Simulation summary

When a freestanding sheet of GeSe (both in-plane lattice constants changed by +1.5%) is calculated with PBEsol, the mean nearest-neighbour distance is 2.501 angstrom, the distance between the outermost atomic planes is 2.616 angstrom, the minimum first-shell distance around Se is 2.501 angstrom and the longest Se–X distance (X = first-shell neighbor) is 2.677 angstrom.